With HSEsol, we obtain for a neutral La-on-Sr antisite in SrLaTi2O6 (I-42m) (40-atom cell) a DOS within ~0.4 eV of EF of 0.265 states/eV per atom.
With r2SCAN+SOC, we obtain for an Y_Sc center in hexagonal ScCuIn (P63/mmc) (1 in every 12 substituted) a DOS within ~0.4 eV of EF of 0.637 states/eV per atom.
Calculations on a neutral Sn-on-Pt antisite (next to 3 Lu and 6 Sn) in LuPtSn (P31m) (27-atom cell) with DFT (PBEsol) yield a DOS within ~0.4 eV of EF of 0.316 states/eV per atom.
Calculations on a neutral B_Cl center (4-fold site) in monoclinic Sc4BBrCl4 (C2/m) (periodic cell with 30 atoms) with r2SCAN meta-GGA yield a DOS within ~0.4 eV of EF of 0.307 states/eV per atom.
With r2SCAN+rVV10, we obtain for a Cr_Ta center (site 1 of 2) in 4Hc-tantalum diselenide (1 in every 12 substituted) a DOS within ~0.4 eV of EF of 0.563 states/eV per atom, an electron spin polarization in an energy window around EF of -12.60 %, a net spin magnetic moment per cell of 2.07 Bohr magnetons and a maximum local spin moment of 2.770 Bohr magnetons.
With DFT-LDA, we obtain for trigonal Mo3RuCo2Si3 (P3m1) a DOS within ~0.4 eV of EF of 0.591 states/eV per atom.
Calculations on a Ge_Ga center in hexagonal Sc10Ga3As3 (P-62m) (1 in every 6 substituted) with DFT-LDA yield a DOS within ~0.4 eV of EF of 0.775 states/eV per atom.
With DFT (PBEsol), we obtain for a neutral Ga_i center in monoclinic In2Ga2STe5 (Cm) (periodic cell with 30 atoms) a DOS within ~0.4 eV of EF of 0.238 states/eV per atom.
With r2SCAN meta-GGA, we obtain for a neutral v_Sn center in hexagonal Hf4AuSnN2 (P-6m2) (periodic cell with 32 atoms) a DOS within ~0.4 eV of EF of 0.397 states/eV per atom.
Calculations on a Cu_Au center in tetragonal Hf5Co2Au (I4/mcm) (1 in every 4 substituted) with r2SCAN+SOC yield a DOS within ~0.4 eV of EF of 0.849 states/eV per atom.
With DFT (PBEsol), we obtain for hexagonal BaMg6Ag4 (P-6m2) a DOS within ~0.4 eV of EF of 0.540 states/eV per atom.
With HSE06 hybrid DFT, we obtain for Ba substituting for La (next to 10 Mg and 3 Pd) in Mg4La2PtPd (Amm2) (1 in 6) a DOS within ~0.4 eV of EF of 0.469 states/eV per atom.